In4AlP2As3 (Cm), (010) surface, 4.2 Å film
functional: LDA
CBM depth below vacuum: 3.76 eV

MnAu3(0001) surface (P63/mmc, hexagonal), 9.4 Å thick
functional: optPBE-vdW
remark: not the ground state
workfunction: 4.96 eV

Y2InSn2 (P4/mbm), (100) surface, 3.9 Å film
functional: LDA
calculated E_gap: 0.00 eV

Sc6Sn2O (Fm-3m, cubic), neutral vacant scandium site, supercell size: 36 atoms, reference: pure elements
functional: r2SCAN
formation enthalpy: 0.72 eV

GaAl2B2As5(11-20) surface (R3m, rhombohedral), 7.5 Å thick
functional: r²SCAN+D4
CBM depth below vacuum: 4.25 eV

Cu4MnTeSe3 (Cm)
functional: HSE06
maximum local spin moment: 4.157 μB

Ga7AlSe6S2 (P3m1, trigonal), neutral vacant selenium site (site 6 of 6), periodic cell with 48 atoms
functional: r²SCAN+D3(BJ)
mean outward relaxation of the nearest neighbours around the defect: -0.336 Å
largest atomic shift in the host crystal: 0.341 Å

IrAg2CuAl4 (P3m1, trigonal)
functional: PBEsol
remark: without LO-TO splitting
maximum zone-center phonon frequency (no LO-TO splitting): 378 cm-1

LaYIrZn (F-43m, cubic), lutetium atom occupying a lanthanum lattice site, 1-in-8 replacement
functional: PBEsol
mean density of states in a window of roughly ±0.4 eV centred on EF: 0.591 states/eV per atom

Sr2Bi2O2S3 (C2/m, monoclinic)
functional: SCAN+rVV10
calculated E_gap: 1.64 eV

ZrTiPd2Cu2Al2 (P-4m2, tetragonal)
functional: r2SCAN
lattice parameter a: 4.366 Å
unit cell dimension c: 6.307 Å

Ba3Sn8Bi (P3m1, trigonal)
functional: r2SCAN
lattice parameter a: 6.475 Å
unit cell dimension c: 10.87 Å

GdZnPO(11-20) surface (R-3m, rhombohedral), 5.8 Å thick
functional: PBEsol
magnetization M: 1.75 μ_B/atom

ZrTiAs, (100) film, about 8 Å thick
functional: PBEsol
workfunction: 3.77 eV

VSn2Se6 (R-3, rhombohedral), nanosheet, layer count 2
functional: rVV10
remark: not the ground state; doubtful
workfunction: 5.85 eV

pyrite-type GeN2 (Pa-3, cubic), niobium atom occupying a germanium lattice site, 1-in-16 replacement
functional: HISS
calculated energy gap between occupied and unoccupied states: 2.438 eV
total spin moment ms of the cell: 1 μB
maximum local spin moment: 0.580 μB